* CsN3O4 (cesium dinitramide) (Pca21, #29), (010) surface plane, terminated by Cs over O, O and N: r2SCAN E − E_VBM of occupied surface states 0.31 eV, energy of the lowest unoccupied surface state below the CBM 0.33 eV, average surface stress (fxx + fyy)/2 (positive in tension) 0.0 N/m
* CaGeO3 (I41/a), Ca vacancy, site 16f at 0.12 0.0 0.25: r2SCAN with HSE06 band edges (remark: further charges may be stable) no. of unpaired electrons for defect charge +2 0.00, no. of unpaired electrons for defect charge +1 1, no. of unpaired electrons for defect charge 0 0.00, no. of unpaired electrons for defect charge -1 1, no. of unpaired electrons for defect charge -2 0.00
* NpBr4 (C2/m): r2SCAN+rVV10 Np-site μ_spin magnitude (incl. SOC) 2.78 Bohr magnetons, net μ_spin (SOC) 2.88 μB per formula unit
* alpha-quartz SiO2 (P3221), C on O's site next to S on O's site: r2SCAN (remark: C_O–S_O(+3) may not be converged) binding energy of the complex (C_{O}^2+ + S_{O}^+ ⇌ (C_{O}-S_{O})^3+, > 0 is attractive) 0.86 eV
* CoNb2(P2O7)3(010) slab (P21/c, #14), terminated by O over O, a half layer of O and O, from the bulk band edges: r2SCAN+U EA 6.7 eV
* luzonite Ga0.75Al0.25As, Si_{Ga}, in the growth that favours it most: r2SCAN with HSE06 band edges formation energy with the Fermi level at midgap 0.40 eV
* Ba2Sb(110) slab (I4/mmm, #139), terminated by a half layer of Ba over BaSb: r2SCAN+rVV10 surface energy σ 0.4 J m-2
* stetindite (cerium(IV) silicate), O_{i}: HSE06 E(2+/+) - E_VBM 0.67 eV, E_CBM - E(2+/+) 2.51 eV, E(+/0) - E_VBM 1.04 eV, donor ionization energy (+/0) 2.14 eV, E(0/2-) - E_VBM 3.07 eV, E_CBM - E(0/2-) 0.11 eV
* baddeleyite-type hafnium dioxide, Lu_{Hf}-Nb_{Hf} complex: r2SCAN lowest energy found relative to the nearest-neighbour configuration for defects 4.54 Å apart in charge state 0 0.17 eV
* ordered In0.5Al0.5N (Pna21, #33), N_{In}: r2SCAN with HSE06 band edges no. of unpaired electrons for defect charge +2 0.00, no. of unpaired electrons for defect charge 0 0.00, no. of unpaired electrons for defect charge -1 1
* silicon-I, C_{Si}-Cr_{i} complex: HSE06 E(+/0) - E_VBM 0.60 eV, donor ionization energy (+/0) 0.54 eV
* GaAlP2 (I-42d), P on Al's site: r2SCAN with HSE06 band edges E(2+/+) - E_VBM 1.10 eV, E_CBM - E(2+/+) 1.18 eV, E(+/0) - E_VBM 1.51 eV, donor ionization energy (+/0) 0.77 eV, acceptor ionization energy (0/-) 2.05 eV, E_CBM - E(0/-) 0.23 eV